Calculated properties

1. Ca<sub>2</sub>AgSb (space group Fm-3m): TASK theoretical band gap 0.2 eV
2. NaLi<sub>2</sub>Se<sub>8</sub>S (space group Imm2): MS1 theoretical band gap 0.0 eV
3. In<sub>2</sub>SSe<sub>2</sub> (space group I4<sub>1</sub>md): r²SCAN+D4 theoretical band gap 1.9 eV
4. MgYPt2 (space group Fm-3m): HISS theoretical band gap 0.0 eV
5. La<sub>2</sub>Zn<sub>2</sub>PSbO<sub>2</sub> (space group P4mm): PBEsol theoretical band gap 0.0 eV
6. Hf<sub>3</sub>SSe<sub>2</sub>Te<sub>3</sub> (space group P3m1), biaxially strained by -1.5% in the (0001) plane: MN12-SX theoretical band gap 0.0 eV
7. MgTi<sub>2</sub>Zr (space group P4mm): WC theoretical band gap 0.0 eV
8. HfTaNbC<sub>2</sub> (space group Imm2), +2% equibiaxial strain in (001), other strain components zero: optB88-vdW theoretical band gap 0.0 eV